Calculated properties

Crystal, Space group, Theory, Plasma frequency [eV], Rms Fermi velocity [×10⁵ m/s], Resistivity times mean free path [×10⁻¹⁶ Ω m²], Lowest plasma frequency [eV], Highest plasma frequency [eV], Resistivity times mean free path along best axis [×10⁻¹⁶ Ω m²]
orthorhombic ordered CoSb0.75As0.25, #25, r²SCAN, 2.92, 3.29, 20.5, 2.78, 3.01, 18.4